DFT results

scalar-relativistic MP2 run on isolated neutral C–Zr atom pair, lowest electronic state found, head-on collision, by centre-of-mass energy (remark: not checked against measurements) finished: minimum internuclear distance at a collision energy of 1 eV = 1.314 Å, minimum internuclear distance at a collision energy of 3 eV = 1.272 Å, minimum internuclear distance at a collision energy of 10 eV = 1.172 Å, minimum internuclear distance at a collision energy of 30 eV = 1.024 Å, minimum internuclear distance at a collision energy of 300 eV = 0.604 Å, minimum internuclear distance at a collision energy of 1000 eV = 0.3971 Å
ωB97M-V//ωB97X-D3(BJ) run on dissociative (e,2e) reaction of gas-phase WF₃Cl₃ leading to neutral WF₂Cl₃ and the F⁺ ion (remark: not checked against measurements) finished: minimum energy thermochemically required for the reaction at 0 K = 21.36 eV
HSE06 ΔSCF on r2SCAN+rVV10 geometries run on hydroxyl-terminated α-Al₂O₃(0001) at a bridging OH coverage of 15.3 nm⁻², Cl atom (no bond to the surface; accepting 3 H bonds from O) of reacted HCl (split into Cl (with no bond to the surface) and H (on O)), coverage 0.73 per nm² (remark: not checked against measurements; other products may be lower) finished: chemical shift ΔE_b of the chlorine 2p3/2 binding energy relative to chlorine bonded to hydrogen in HCl vapour = -5.62 eV
a collision-limit estimate on ωB97M(2)//PBE0-D3(BJ) run on gas-phase reaction HfCl3(NMe2) → HfCl2(NMe2) + Cl (remark: not checked against measurements) finished: maximum possible log10 k∞ at 200 °C, k∞ in s⁻¹ = -39.7, maximum possible log10 k∞ at 300 °C, k∞ in s⁻¹ = -29.9, maximum possible log10 k∞ at 400 °C, k∞ in s⁻¹ = -23.0
LAK on r2SCAN geometries run on a-InGaZnO (In:Ga:Zn = 2:1:2), O atom (bonded to 1 In, 1 Ga and 2 Zn; 3.52 Å from the defect) at an O vacancy (charge 0; the missing O was bonded to 2 In and 2 Zn; nearest metals Zn at 1.6 Å, Zn at 1.7 Å, In at 1.9 Å, In at 2.6 Å and Ga at 3.4 Å) (remark: such values missed their lab check; a learned potential made the glass) finished: ¹⁷O QCC (C_Q) = 1.68 MHz
transition-state theory on optB88-vdW//r2SCAN+rVV10 run on amorphous WO₃ with an OH density of 4.1 nm⁻², as a model of native W oxide, reaction MoO2(acac)2 → MoO2(acac)* + acac* (MoO2(acac)2 = bis(acetylacetonato)dioxomolybdenum), 1.46 nm² cell, gas at 10 Pa (remark: r2SCAN+rVV10 missed its lab check on sticking probabilities; from a constrained structure, not a true saddle; one patch of a glass that a learned potential made; with estimated vibrations) finished: Arrhenius activation energy of the reaction from the adsorbed state at 250 °C = 1.73 eV, log10 of the rate constant from the adsorbed state in s⁻¹ at 250 °C = -5.6, log10 of the reverse rate constant in s⁻¹ at 250 °C = -8.6, log10 of the reaction probability at 250 °C = -10.0
DD-RSH-CAM run on CuAu-ordered GaAlAs2 in P-4m2, Cu on Al's site, an ordered alloy (remark: this charge state isn't settled) finished: distance between Cu and its nearest neighbor As in the +1 charge state = 2.40 Å, Δr(Cu) from the lattice site, q = +1 = 0.06 Å
HSE06 run on monoclinic ordered Hf₀.₅Zr₀.₅O₂ in Pc, interstitial H, an ordered alloy, in its lowest form at each charge (remark: not checked against measurements) finished: defect level E(+1/-1) − E_v, hydrostatic strain with ΔV/V₀ = -1.5% = 4.032 eV, defect level E(+1/-1) − E_v, hydrostatic strain with ΔV/V₀ = +1.5% = 4.014 eV, (+1/-1) charge transition level above the VBM at -2% biaxial strain in the (001) plane = 3.986 eV, (+1/-1) charge transition level above the VBM at +2% biaxial strain in the (001) plane = 4.032 eV, thermodynamic transition level ε(+1/-1) relative to the valence band maximum, uniaxial stress along [100] giving -1% strain = 3.979 eV, thermodynamic transition level ε(+1/-1) relative to the valence band maximum, uniaxial stress along [100] giving +1% strain = 4.057 eV
PBE0-D3(BJ) run on gaseous Ir(iPr-amd)(chd), chd: 1,3-cyclohexadiene, iPr-amd: N,N'-diisopropylacetamidinato finished: shortest Ir–N bond distance between the central atom and a ligand = 2.070 Å, maximum Ir-N distance between the central atom and its ligands = 2.079 Å, shortest Ir–C bond distance between the central atom and a ligand = 2.077 Å, maximum Ir-C distance between the central atom and its ligands = 2.123 Å, q_IAO of the central Ir = 0.59 e, q_Bader(Ir), central atom = 0.66 e
r2SCAN+rVV10 on rescaled rev-vdW-DF2 geometries run on inward diffusion of B at the stepped Mo(321) surface, 1.8 B atoms/nm², from its most stable site on the surface to that up to 2.15 Å deep (remark: not checked against measurements) finished: overall barrier height excluding zero-point energy = 2.31 eV
r²SCAN run on SiGe (F-43m) with C on 3.12% of the Si sites (7.3×10²⁰ cm⁻³), ordered alloy, periodic array of neutral dopants, at the undoped r2SCAN lattice, no spin-orbit coupling (remark: the same calculation in HSE06 missed its lab check; other states lie between the host-like edges) finished: calculated bandgap shift upon doping, measured between the host-like band edges = -0.005 eV
r2SCAN+rVV10 run on single Mo interstitial in the interior of a freestanding, 4% biaxially tensile-strained 2H-MoS₂ monolayer (remark: not checked against measurements) finished: binding energy of the free neutral atom to the sheet (positive if bound) = 3.26 eV
transition-state theory on rev-vdW-DF2//r2SCAN+rVV10 (no better than guessing on published processes) run on bare Ru(0001) vs. a-SiO₂ (4.1 OH/nm²), initial uptake of (benzene)(1,3-cyclohexadiene)ruthenium after the inhibitor acetylacetone (enol) (100 Pa; a layer with a one-molecule gap in each cell wherever it stays), precursor at 10 Pa (remark: this method missed its lab check on sticking probabilities; first steps on ideal surfaces, not a film's selectivity; one patch of a glass that a learned potential made; the limits are for a further step that takes 1 s or no time; the slab has a lower form; this approach missed its lab check on selectivity; uptake on Ru(0001) is rough; uptake on SiO2 may be too low) finished: lower bound on log10(r_uptake on Ru(0001) / r_uptake on SiO₂) at 150 °C = -1.7, lower bound on log10(r_uptake on Ru(0001) / r_uptake on SiO₂) at 250 °C = -3.2, lower bound on log10(r_uptake on Ru(0001) / r_uptake on SiO₂) at 350 °C = -2.6, upper bound of log_10(r_Ru(0001)/r_SiO₂), r = uptake rate, at 150 °C = 6.0, upper bound of log_10(r_Ru(0001)/r_SiO₂), r = uptake rate, at 250 °C = 8.6, upper bound of log_10(r_Ru(0001)/r_SiO₂), r = uptake rate, at 350 °C = 10.3
ωB97X-D3(BJ) run on reactant complex of the gas-phase abstraction Ru(EtCp)(dmpd) + CH3 → Ru(cyclo[C(CHCH3)CHCHCHCH])(dmpd) + CH4, doublet; dmpd: 2,4-dimethylpentadienyl finished: S_rel (298 K, 1 bar, separated reactants as zero) = -107.7 J/(mol K), Hirshfeld charge of the first reactant fragment = 0.01 e, net spin population (α − β) on the first reactant moiety = 0.02
RPBE run on diffusion of the Si self-interstitial along the (113) twin boundary in C54 TiSi2, with a the shortest axis and c the longest (remark: not checked against measurements; may depend on the cell's width) finished: migration barrier along [11̄0] = 0.51 eV, migration energy barrier for the in-plane direction perpendicular to [11̄0] = 0.51 eV, lowest-direction migration energy relative to bulk = 0.43 eV, migration barrier in the easiest direction minus the bulk's, plus the segregation energy = -1.36 eV
HSE06 on r2SCAN+rVV10 geometries run on Ce-doped monoclinic (P21/c) ZrO₂ with 6.25% of the cation sites substituted, the dopants filling adjacent cation planes in turn, normal to the polar phase's c axis, stress-free, Zr30Ce2O64 cell (remark: not checked against measurements) finished: shift of the highest occupied level from its position in the polar Pca2_1 phase, using anion alignment = -0.03 eV, CBM relative to the polar Pca21 phase's CBM, anion-aligned = -0.03 eV
PBE0-D3(BJ) run on gas-phase reaction cyclo[C(CH3)(SiI3)CHCHCHCH] → cyclo[C(CH3)(SiI2)CHCHCHCH] + I (remark: not checked against measurements) finished: reaction enthalpy at 298 K = 282.5 kJ/mol, entropy change of the reaction at 298 K and 1 bar = 147 J/(mol K)
r2SCAN-D4//PBE0-D3(BJ) run on gas-phase reaction SiH3(NHiPr) → SiH4 + HN=CMe2 (remark: not checked against measurements) finished: reaction enthalpy at 298 K = 118.5 kJ/mol
rev-vdW-DF2 run on Cu(111) surface covered with Me-amd ligands, 1.41 nm² cell, Me-amd: N,N'-dimethylacetamidinate finished: work function Φ at 2.8 nm⁻² = 3.02 eV, mean net charge per adsorbate from Bader analysis, coverage 2.8 per nm² = -0.51 e, work function Φ at 3.5 nm⁻² = 2.92 eV, mean net charge per adsorbate from Bader analysis, coverage 3.5 per nm² = -0.51 e, work function Φ at 4.3 nm⁻² = 2.58 eV, mean net charge per adsorbate from Bader analysis, coverage 4.3 per nm² = -0.53 e
ωB97M-V//PBE0-D3(BJ) run on gaseous VCl3(NiPr2) finished: ground-state multiplicity = 2
r2SCAN ΔSCF on r2SCAN+rVV10 geometries run on clean (100) surface of silicon with p(2×2) ordering of buckled dimers, C atom (bonded to O and S, and to Si of the surface) of intact adsorbed COS, coverage 0.85 per nm² (remark: its lab check passed, but had no case like this; partly dissociated, with a bond stretched by over 18%; less sure, as electrons probably drifted into a level that the hole pulls down) finished: C 1s core-level binding energy (CLBE, from the surface's pre-adsorption vacuum level, aligned to one measured peak) = 291.37 eV
PBEsol run on fcc Ag, pair made of a monovacancy and Co on a lattice site, in the lowest form on its migration path (remark: a rival form or path lies close; this method missed its lab check) finished: lowest principal elastic dipole moment (positive sign: defect expands the lattice) = -8.0 eV, intermediate principal elastic dipole component (sign convention: positive = expansive) = -7.9 eV, largest eigenvalue of the defect force-dipole tensor (positive when the defect expands the lattice) = -7.9 eV
HSE06-D3(BJ)//r2SCAN+rVV10 run on amorphous MoO₃ with 4.1 × 10¹⁴ OH/cm² (model of Mo native oxide), reaction O-H* + HfI4 → O-HfI3* + HI, 1.46 nm² cell (remark: not checked against measurements; one patch of a glass that a learned potential made) finished: reaction energy to the adsorbed products, relative to the separated reactants = -1.44 eV
r²SCAN run on host O atom near the interface of a-Al₂O₃ on a-InGa₃Zn₂O₈, 5.1 Å into the amorphous Al2O3 from interface 2, total charge +1, reaction: O-H → H on another O, sought towards the channel's middle (remark: one path at one site in one model; not checked against measurements) finished: forward activation energy = 0.47 eV, activation energy for the reverse reaction, E_a,r = 1.78 eV, reaction energy = -1.31 eV
PBE0-D3(BJ)//ωB97X-D3(BJ) run on the gas-phase dissociative electron attachment e⁻ + NbO → Nb⁻ + O (remark: not checked against measurements; an atom's spin-orbit lowering may be too small) finished: minimum energy thermochemically required for the reaction at 0 K = 6.84 eV
PBEsol ΔSCF on r2SCAN+rVV10 geometries run on fluorinated m-HfO₂(1̄11) at a coverage of 18.3 F atoms nm⁻², surface F atom (bonded to Hf; 0.5 Å below the adsorbate-free surface's top heavy atom) beside intact adsorbed hexafluoroacetylacetone (enol), coverage 0.76 per nm² (remark: its lab check passed, but had no case like this; the surface is metastable, as it has a lower form; a bond of the surface opens) finished: F 1s core-level binding energy (CLBE, from the surface's pre-adsorption vacuum level, aligned to one measured peak) = 691.10 eV
ωB97M-V//ωB97X-D3(BJ) run on electron-impact ion-pair formation from gas-phase Ge(SiH₃)₃ producing Ge(SiH₃)₂⁻ and SiH₃⁺ (remark: not checked against measurements) finished: minimum energy thermochemically required for the reaction at 0 K = 8.35 eV
r2SCAN-D4//ωB97X-D3(BJ) run on the gas-phase dissociative electron attachment e⁻ + B(SMe)3 → B(SMe)2 + SMe⁻ (remark: not checked against measurements) finished: minimum energy thermochemically required for the reaction at 0 K = 2.27 eV
HSE06-D3(BJ)//r2SCAN+rVV10 run on LaF₃ (0001), reaction La(acac)2* + F* + Sn(acac)2(g) → La(acac)3* + SnF(acac)(g) at a top La atom (originally bonded to 9 F), 1.33 nm² cell (remark: not checked against measurements; a state may be metastable) finished: ΔE of ligand uptake = 0.27 eV
transition-state theory on r2SCAN+rVV10 run on single Al adatom at a B-type step on Al(111) with Si in every other edge site (remark: this method missed its lab check on barriers; the added element's arrangement is assumed) finished: terrace site-to-site jump frequency per path at 25 °C = 3.3e+10 s⁻¹, terrace site-to-site jump frequency per path at 100 °C = 8.6e+10 s⁻¹
LAK on r2SCAN geometries run on In-Ga-O in the amorphous phase (In:Ga at. ratio 1:5), O atom (bonded to 1 In and 2 Ga; 3.32 Å from the defect) at an O vacancy (charge +2; the missing O was bonded to 1 In and 2 Ga; nearest metals Ga at 2.0 Å, In at 2.4 Å, Ga at 2.5 Å, Ga at 3.4 Å and Ga at 3.7 Å) (remark: such values missed their lab check; a learned potential made the glass; the structure isn't a minimum in HSE06; includes a lasting rearrangement of the glass) finished: ¹⁷O QCC (C_Q) = 4.68 MHz
r²SCAN run on Ru (hcp) sigma-7 (213̄0)[0001] symmetric tilt boundary containing Mn, substituting on the most compressed Ru site, one solute atom per 0.61 nm² (remark: this method missed its lab check) finished: segregation energy from substitutional solution in bulk ruthenium (negative when the solute is bound) = -0.42 eV